Simulation summary

LiBS3 (Pnma) was studied in r2SCAN shifted to the HSE06 gap, where its refractive index along the a axis at 589 nm equals 2.33, its refractive index for 589 nm light polarised parallel to the b-axis equals 2.48 and its RI at 589 nm (along c) equals 2.31.
C₁₀H₁₀Cl₄MnN₂ (C2/c, monoclinic) was studied in r2SCAN+rVV10 shifted to the HSE06 gap, where its principal index of refraction at λ = 589 nm with vibration direction 8° from c equals 1.78, its refractive index for 589 nm light polarised parallel to the b-axis equals 1.92 and its refractive index n for 589 nm light polarised nearly normal to the b–c plane equals 2.16.
Mg₃Ti₉O₂₀ (P1, triclinic) was studied in r2SCAN+U shifted to the HSE06 gap, where its refractive index for 589 nm light polarised at an angle of 44° to the a-axis equals 1.82, its refractive index at 589 nm nearly normal to the ab plane equals 2.00 and its index of refraction at 24° to the b-axis for a wavelength of 589 nm equals 2.12.
ZrBr₂Cl₂ (P2/c, monoclinic) was studied in r2SCAN+rVV10 shifted to the HSE06 gap, where its principal index of refraction at λ = 589 nm with vibration direction 34° from c equals 1.95, its refractive index for 589 nm light polarised parallel to the b-axis equals 2.08 and its refractive index for 589 nm light polarised at an angle of 48° to the a-axis equals 2.16.
Hf₂ZrSe₆ (C2/m, monoclinic) was studied in r2SCAN+rVV10 shifted to the HSE06 gap, where its principal index of refraction at λ = 589 nm with vibration direction 34° from c equals 3.24, its refractive index for 589 nm light polarised parallel to the b-axis equals 4.70 and its refractive index for 589 nm light polarised at an angle of 49° to the a-axis equals 4.75.
Within r2SCAN+rVV10 shifted to the HSE06 gap, Sm₂SeCl₄ (C2/c, monoclinic) is found to have a refractive index for 589 nm light polarised parallel to the b-axis of 2.15, a refractive index for 589 nm light polarised at an angle of 8° to the a-axis of 2.17 and a refractive index at 589 nm nearly normal to the ab plane of 2.25.
In experiments on HgI2 (P42/nmc), the refractive index is 2.748 (at 589 nm, in the basal plane, red form) and the refractive index is 2.455 (red tetragonal, along c). Within r2SCAN+rVV10 shifted to the HSE06 gap, α-HgI₂ (P4₂/nmc, tetragonal) is found to have a refractive index at 589 nm (E ⊥ c) of 2.66 and a RI at 589 nm (along c) of 2.63.
Y₂ScInS₆ (R3, rhombohedral) was studied in r2SCAN shifted to the HSE06 gap, where its refractive index at 589 nm (E ⊥ c) equals 2.69 and its RI at 589 nm (along c) equals 2.68.
YbZrSi₂O₇ (C2, monoclinic) was studied in r2SCAN shifted to the HSE06 gap with spin–orbit coupling, where its refractive index for 589 nm light polarised parallel to the b-axis equals 2.99, its refractive index at 589 nm nearly normal to the ab plane equals 1.86 and its refractive index for 589 nm light polarised at an angle of 8° to the a-axis equals 2.94.
Rb₂U₃O₈(IO₃)₄ (P1̄, triclinic) was studied in r2SCAN shifted to the HSE06 gap with spin–orbit coupling, where its refractive index at 589 nm nearly normal to the ab plane equals 1.84, its index of refraction at 28° to the b-axis for a wavelength of 589 nm equals 1.97 and its refractive index for 589 nm light polarised at an angle of 30° to the a-axis equals 2.00.
Within r2SCAN shifted to the HSE06 gap, Rb₃AgGe₄ (Pmmn, orthorhombic) is found to have a refractive index along the a axis at 589 nm of 3.47, a refractive index for 589 nm light polarised parallel to the b-axis of 3.23 and a RI at 589 nm (along c) of 4.24.
Within r2SCAN+rVV10 shifted to the HSE06 gap, RbCdPuTe3 (Cmcm) is found to have a refractive index along the a axis at 589 nm of 2.90, a refractive index for 589 nm light polarised parallel to the b-axis of 2.52 and a RI at 589 nm (along c) of 2.82.
KBa₂P₅ (Cmc2₁, orthorhombic) was studied in r2SCAN+rVV10 shifted to the HSE06 gap, where its refractive index along the a axis at 589 nm equals 3.69, its refractive index for 589 nm light polarised parallel to the b-axis equals 2.66 and its RI at 589 nm (along c) equals 3.12.
CuNi2Ge4O12 (P-1) was studied in r2SCAN+U shifted to the HSE06 gap, where its index of refraction at 15° to the b-axis for a wavelength of 589 nm equals 1.70, its refractive index for 589 nm light polarised at an angle of 42° to the a-axis equals 1.87 and its refractive index for 589 nm light polarised at an angle of 49° to the a-axis equals 2.58.
Within r2SCAN+rVV10 shifted to the HSE06 gap, RbAgCdS₂ (Cmme, orthorhombic) is found to have a refractive index along the a axis at 589 nm of 2.33, a refractive index for 589 nm light polarised parallel to the b-axis of 2.34 and a RI at 589 nm (along c) of 2.30.
Within r2SCAN+rVV10 shifted to the HSE06 gap, Cs₃TlO₃ (C2/m, monoclinic) is found to have a refractive index for 589 nm light polarised at an angle of 38° to the a-axis of 1.92, a refractive index for 589 nm light polarised parallel to the b-axis of 2.03 and a principal index of refraction at λ = 589 nm with vibration direction 50° from c of 2.04.